First-principles data

R-type GaS bilayer shifted halfway from AbbA BccB to AbbA CaaC stacking, stacking notation starts at the bottom, capitals mark anions by LDA (remark: not checked against measurements) => energy relative to AbbA BccB stacking 13.30 meV per unit cell, interlayer spacing between the facing atomic planes 3.144 Å
one F atom replacing one O atom in a-InGaZnO4 at a reduced density of 5.53 g/cm³, at an O site originally bonded to Zn at 2.07 Å, In at 2.09 Å, In at 2.15 Å, Zn at 2.17 Å, Fermi level at the conduction band minimum, against ½F2 and ½O2 by DD-PBE0 (remark: a learned potential made the glass; not checked against measurements; one site in one model; includes a lasting rearrangement of the glass) => formation energy (charge -1) -0.20 eV
breaking of the silicon-silicon bond in SiH2F-SiH3 (a molecular model of silicon) by the OH⁻ ion in water, microsolvated by 3 extra waters, 1 mol/L etchant, associative route by ωB97M-V/SMD//B3LYP-D4 (remark: this method missed its lab check) => electronic energy of the reactant complex relative to the separated reactants -21.8 kJ/mol, electronic energy of the first intermediate relative to the separated reactants (adduct) -93.6 kJ/mol, electronic energy of the second transition state relative to the separated reactants (Si-Si breaks) -65.5 kJ/mol, electronic energy of the second intermediate relative to the separated reactants (with the bond broken and a new group on the center) -68.4 kJ/mol, electronic energy of the third transition state relative to the separated reactants (H transfer) -64.7 kJ/mol, electronic energy of the product complex relative to the separated reactants -181.6 kJ/mol
amorphous In-Ga-Zn oxide (In:Ga:Zn = 4:1:1), O atom (bonded to 3 In at 2.02 to 2.23 Å), defect-free, quenched sample 1 by r2SCAN (remark: such values missed their lab check; a learned potential made the glass) => quadrupole coupling C_Q of ¹⁷O 5.60 MHz, field-gradient asymmetry η 0.32